transition-state theory on r2SCAN+rVV10 run on clean (110) surface of copper, reaction [C6H5N]H* + Hf(NMe2)4 → [C6H5N]Hf(NMe2)3* + HNMe2 (Hf(NMe2)4 = tetrakis(dimethylamido)hafnium) at a full inhibitor layer of aniline (bound by aniline → C6H6N* + ½ H2; 3.7 per nm²), less one molecule per cell,, lateral cell area 1.08 nm², under 10 Pa of gas (remark: not checked against measurements; with estimated vibrations) finished: log10 of the net rate per site in s⁻¹ at 150 °C, ignoring competing reactions = -0.4, log10 of the net rate per site in s⁻¹ at 250 °C, ignoring competing reactions = -0.9, log10 of the net rate per site in s⁻¹ at 350 °C, ignoring competing reactions = -1.6
transition-state theory on optB88-vdW//r2SCAN+rVV10 run on bare W(110), reaction [C3H5O]* + MoCl5 → Cl* + [C3H5O]MoCl4 at a full inhibitor layer of acetone (bound by acetone → C3H5O* + ½ H2; 4.7 per nm²), 1.48 nm² cell, gas at 10 Pa (remark: not checked against measurements; each molecule is taken to wait as the bound ion; from a constrained structure, not a true saddle; the adsorbed precursor is ionized, so this holds only at about one per cell; the top may be a constrained point on the way into the layer; with estimated vibrations) finished: log10 of the net rate per site in s⁻¹ at 250 °C, ignoring competing reactions = -2.0, log10 of the net rate per site in s⁻¹ at 400 °C, ignoring competing reactions = 0.5, log10 of the net rate per site in s⁻¹ at 550 °C, ignoring competing reactions = 0.3